Compound, Case, Method, Remark, Result
wurtzite AlN with Mg on 16.7% of the cation sites and Ta on 8.33% of the cation sites, "(0001) film at -2% biaxial strain, one quasi-random Al36Mg8Ta4N48 cell, single domain", r2SCAN, not checked against measurements, elastic constant C11 369 GPa; elastic constant C12 155 GPa; elastic constant C13 113 GPa; elastic constant C33 340 GPa; elastic constant C44 95 GPa
wurtzite GaN doped with 33.3% Dy on the cation sites, "single-domain, fully relaxed Ga32Dy16N48 supercell, one special quasi-random structure", r2SCAN, not checked against measurements, elastic constant C11 234 GPa; elastic constant C12 123 GPa; elastic constant C13 115 GPa; elastic constant C33 220 GPa; elastic constant C44 62 GPa
wurtzite-structure AlN containing 8.33 at.% beryllium and 8.33 at.% hafnium relative to total cations, "single-domain, fully relaxed Al40Be4Hf4N48 supercell, one special quasi-random structure", LDA, not checked against measurements, elastic constant C11 360 GPa; elastic constant C12 145 GPa; elastic constant C13 126 GPa; elastic constant C33 297 GPa; elastic constant C44 107 GPa
wurtzite ZnO doped with 25% Ca on the cation sites, "(0001) layer biaxially strained by 0%, one quasi-random Zn36Ca12O48 structure, one polar domain", r2SCAN+rVV10, not checked against measurements, elastic constant C11 172 GPa; elastic constant C12 116 GPa; elastic constant C13 102 GPa; elastic constant C33 136 GPa; elastic constant C44 34 GPa
wurtzite-structure AlN containing 8.33 at.% magnesium and 8.33 at.% zirconium relative to total cations, "(0001) layer biaxially strained by -1%, one quasi-random Al40Mg4Zr4N48 structure, one polar domain", LDA, not checked against measurements, elastic constant C11 358 GPa; elastic constant C12 157 GPa; elastic constant C13 124 GPa; elastic constant C33 317 GPa; elastic constant C44 96 GPa
polar orthorhombic (Pca21) HfO2 with Mg on 3.12% of the cation sites and compensating vacancies on 1.56% of the O sites, "(001) film at 0% biaxial strain, one quasi-random Hf31MgO63 cell, single domain, axis 1 the long one and 3 along the polarization as counted from fluorite", LDA, not checked against measurements, elastic constant C11 410 GPa; elastic constant C22 404 GPa; elastic constant C33 400 GPa; elastic constant C23 138 GPa; elastic constant C13 131 GPa; elastic constant C12 164 GPa
wurtzite GaN doped with 33.3% Sc on the cation sites, "(0001) layer biaxially strained by +1%, one quasi-random Ga32Sc16N48 structure, one polar domain", LDA, not checked against measurements, elastic constant C11 281 GPa; elastic constant C12 141 GPa; elastic constant C13 126 GPa; elastic constant C33 207 GPa; elastic constant C44 81 GPa
wurtzite Ga0.75Sc0.25N with In on 8.33% of the cation sites, "stress-free, one quasi-random Ga32Sc12In4N48 cell, single domain", r2SCAN, not checked against measurements, elastic constant C11 287 GPa; elastic constant C12 134 GPa; elastic constant C13 115 GPa; elastic constant C33 259 GPa; elastic constant C44 77 GPa
wurtzite GaN with Gd on 33.3% of the cation sites, "(0001) film at -1% biaxial strain, one quasi-random Ga32Gd16N48 cell, single domain", PBEsol, not checked against measurements, elastic constant C11 219 GPa; elastic constant C12 120 GPa; elastic constant C13 116 GPa; elastic constant C33 223 GPa; elastic constant C44 49 GPa
Al-doped polar orthorhombic Hf0.75Zr0.25O2 (Pca2₁) with Al on 12.5% of cation sites and charge-compensating vacancies on 3.12% of O sites, "at zero stress, single quasirandom Hf21Zr7Al4O62 supercell without domain walls, tensor axes: 1 long axis, 3 along P (P = 0 in fluorite)", LDA, not checked against measurements, elastic constant C11 295 GPa; elastic constant C22 366 GPa; elastic constant C33 356 GPa; elastic constant C23 122 GPa; elastic constant C13 88 GPa; elastic constant C12 119 GPa
"w-GaN:(Be,O) with Be substituting 8.33% of cations and O substituting 8.33% of anions", "single-domain, fully relaxed Ga44Be4N44O4 supercell, one special quasi-random structure", HSE06, not checked against measurements, elastic constant C11 307 GPa; elastic constant C12 98 GPa; elastic constant C13 78 GPa; elastic constant C33 387 GPa; elastic constant C44 95 GPa
wurtzite ZnO with Ti on 2.08% of the cation sites and compensating vacancies on 2.08% of the cation sites, "stress-free, one quasi-random Zn46TiO48 cell, single domain", r2SCAN+rVV10, not checked against measurements, elastic constant C11 195 GPa; elastic constant C12 122 GPa; elastic constant C13 108 GPa; elastic constant C33 205 GPa; elastic constant C44 35 GPa
wurtzite GaN:Be (6.25% of cation sites) with compensating N vacancies (2.08% of N sites), "single-domain, fully relaxed Ga45Be3N47 supercell, one special quasi-random structure", r2SCAN, not checked against measurements, elastic constant C11 343 GPa; elastic constant C12 125 GPa; elastic constant C13 91 GPa; elastic constant C33 379 GPa; elastic constant C44 91 GPa
"polar orthorhombic (Pca21) Hf0.5Zr0.5O2 with Y on 3.12% of the cation sites, Sc on 3.12% of the cation sites and compensating vacancies on 1.56% of the O sites", "stress-free, one quasi-random Hf15Zr15YScO63 cell, single domain, axis 1 the long one and 3 along the polarization as counted from fluorite", HSE06, not checked against measurements, elastic constant C11 353 GPa; elastic constant C22 399 GPa; elastic constant C33 399 GPa; elastic constant C23 131 GPa; elastic constant C13 105 GPa; elastic constant C12 138 GPa
wurtzite GaN doped with 8.33% La on the cation sites, "(0001) layer biaxially strained by +3%, one quasi-random Ga44La4N48 structure, one polar domain", r2SCAN, not checked against measurements, elastic constant C11 257 GPa; elastic constant C12 88 GPa; elastic constant C13 87 GPa; elastic constant C33 294 GPa; elastic constant C44 86 GPa
wurtzite Al0.83Sc0.17N doped with 8.33% Gd on the cation sites, "single-domain, fully relaxed Al36Sc8Gd4N48 supercell, one special quasi-random structure", r2SCAN+rVV10, not checked against measurements, elastic constant C11 306 GPa; elastic constant C12 148 GPa; elastic constant C13 124 GPa; elastic constant C33 254 GPa; elastic constant C44 96 GPa